Computed values

crystal	space group	case	measured	theory	remark	result
InB3N2Sb2	Pmm2	-	-	PET-OMat-S (machine-learned potential)	doubtful: it includes the strain energy of another functional's geometry	formation energy 0.91 eV per atom
Sr2MnReO6	Fm-3m	-	-	PBEsol	doubtful	density of states within about 0.2 eV of the Fermi energy 0.356 states/eV per atom; spin polarization near EF -13.69 %; highest spin moment of any atom 2.857 μB
Li2MgCl4	Cmmm	-	-	RPA@r²SCAN	-	formation energy -2.14 eV per atom
Sc2Rh4Ag2B	I4/mmm	-	-	PBEsol	-	density of states within about 0.2 eV of the Fermi energy 0.318 states/eV per atom; arithmetic mean of the Voigt and Reuss shear moduli 69.29 GPa; Hill-averaged Young's modulus 184.1 GPa; elastic stiffness constant C11 304.4 GPa; elastic stiffness constant C12 86.39 GPa; elastic stiffness constant C13 141.5 GPa
C8H8N2O2	C2/c	-	-	OFR2	-	conduction-band effective mass 2.39 m_e
HfO2	Pbcn	-	HfO2 (phase not stated): smallest direct gap = 5.9 eV	HSE06	-	calculated minimum direct band gap 6.439 eV
Mg3Al2P4	C2/c	-	-	r2SCAN	-	calculated minimum direct band gap 1.903 eV
Nb3Ni2Si3Ge	Cm	-	-	PBEsol	-	density of states within about 0.2 eV of the Fermi energy 0.510 states/eV per atom
F	I4/m	pressure: 4 GPa	-	DSH	-	calculated minimum direct band gap 12.27 eV
Fe3NiN4	P-43m	-	-	PET-OMat-S (machine-learned potential)	-	formation energy -0.10 eV per atom
Mn6C2O	P-42_1m	-	-	PBEsol	-	formation energy -0.20 eV per atom
NbAu2	P6/mmm	(11-20) plane strained biaxially by -1.5%	-	HSE06	-	calculated Eg 0.00 eV